| compound | system | theory | remark | result |
|---|---|---|---|---|
| aqueous-phase hydrolysis of the Si-O linkage by H3O⁺ in the Si(OSiH3)F2-OSiH3 cluster representing SiO2 | 4 added explicit waters, c(etchant) = 1 mol/L, along the associative path | r²SCAN-D4/SMD//B3LYP-D4 | this method missed its lab check; the change with temperature is unreliable; probably too high, as the hydronium must stay beside the bond | lg(k/s⁻¹) per bond from Eyring theory at 80 °C and c(etchant) = 1 mol/L 2.0; lg(k/s⁻¹) per bond from Eyring theory at 160 °C and c(etchant) = 1 mol/L 2.1 |
| Cl2-induced oxidation in water of the In–As linkage in an In(OH)2(H2O)–AsH2 cluster representing InAs | 3 extra explicit H2O, [etchant] = 1 M, multistep oxidation pathway | ωB97M-V/C-PCM//B3LYP-D4 | this method missed its lab check; the change with temperature is unreliable; another path, with a much lower barrier, may be taken instead; rough, as its top isn't a saddle; the metal has fewer neighbors than in many solids, so may react far more easily than its film; the metal may hold too few waters; ωB97M-V's barriers on metals are below measured ones | lg(k/s⁻¹) per bond from Eyring theory at 80 °C and c(etchant) = 1 mol/L 11.7 |